First-principles data

Q: What does LDA give for a Bi_{Sn} center in SnCa2O4 (Imma, orthorhombic) (1 in 4) (remark: doubtful)?
A: The net magnetic moment of the simulation cell (spin only) is 0.003 μ_B and the maximum site-projected spin moment is 0.000 μ_B.

Task: estimate the LDA result for the (100) surface of La2Ni3Si2 (C2/m) (9.5 Å film).
Answer: vacuum work function 2.68 eV